Simulation summary

r2SCAN run on SrLa2Au3 in P4/mmm finished: mean Bader atomic volume of strontium = 20.4 Å³, mean Bader atomic volume of lanthanum = 22.4 Å³, mean Bader atomic volume of gold = 32.9 Å³
r2SCAN run on marcasite-type CrSb2 finished: mean Bader atomic volume of chromium = 13.2 Å³, mean Bader atomic volume of antimony = 28.5 Å³
r2SCAN run on VMnIr2 in #25 finished: mean Bader atomic volume of vanadium = 9.0 Å³, mean Bader atomic volume of manganese = 9.6 Å³, mean Bader atomic volume of iridium = 17.9 Å³
r2SCAN run on CsBeAsO4 in #33 finished: mean Bader atomic volume of cesium = 34.4 Å³, mean Bader atomic volume of beryllium = 1.4 Å³, mean Bader atomic volume of arsenic = 7.5 Å³, mean Bader atomic volume of oxygen = 16.0 Å³
r2SCAN run on CeAuZn in #62 finished: mean Bader atomic volume of cerium = 21.2 Å³, mean Bader atomic volume of gold = 27.5 Å³, mean Bader atomic volume of zinc = 17.1 Å³
r2SCAN+U run on AgHgNiF6 in C2/c finished: mean Bader atomic volume of silver = 16.3 Å³, mean Bader atomic volume of mercury = 19.1 Å³, mean Bader atomic volume of nickel = 8.6 Å³, mean Bader atomic volume of fluorine = 13.5 Å³
r2SCAN run on Sc6ZrIn5 in Immm finished: mean Bader atomic volume of scandium = 13.9 Å³, mean Bader atomic volume of zirconium = 26.7 Å³, mean Bader atomic volume of indium = 32.4 Å³
r2SCAN+rVV10 run on C14H14O5 in P-1 finished: mean Bader atomic volume of carbon = 8.5 Å³, mean Bader atomic volume of hydrogen = 6.3 Å³, mean Bader atomic volume of oxygen = 15.0 Å³
r2SCAN run on Rb2BiF5 in Pnma finished: mean Bader atomic volume of rubidium = 24.7 Å³, mean Bader atomic volume of bismuth = 17.1 Å³, mean Bader atomic volume of fluorine = 16.4 Å³
r2SCAN run on B2 HfRu finished: mean Bader atomic volume of hafnium = 12.8 Å³, mean Bader atomic volume of ruthenium = 20.9 Å³
r2SCAN run on Ti4NiAl11 in #99 finished: mean Bader atomic volume of titanium = 11.9 Å³, mean Bader atomic volume of nickel = 17.9 Å³, mean Bader atomic volume of aluminum = 16.2 Å³
r2SCAN run on NiRhCuSn in F-43m finished: mean Bader atomic volume of nickel = 12.2 Å³, mean Bader atomic volume of rhodium = 16.7 Å³, mean Bader atomic volume of copper = 11.4 Å³, mean Bader atomic volume of tin = 15.2 Å³